Simulation summary

crystal  space group  system  functional  result
intermetallic GaAg3  P-6m2, #187  on the lattice of AuAg3  LDA+SOC  near-Fermi-level density of states (DOS, window half-width ≈ 0.2 eV) 0.240 states/eV per atom
TaNb2N3 (tantalum niobium nitride)  P31m, #157  -  DFT-r2SCAN  crystallographic density Dx 8.652 g/cm³; mean nearest-neighbour distance 1.975 Å; unit-cell edge length a 5.483 Å; lattice constant c 6.026 Å; mean distance d_avg of the 4 nearest atoms from the Nb site 2.084 Å
GaAl2BP4  Pmm2  at 4.5 GPa  PBEsol on HSE06 bands with spin–orbit coupling  hole mobility μh at 300 K (averaged over directions) 318.2 cm² V⁻¹ s⁻¹
Cu3TaSe4 (copper tantalum selenide)  P-43m, #215  on the lattice of Cu3AsSe4  GW (G0W0 from PBE)  calculated direct band gap 1.271 eV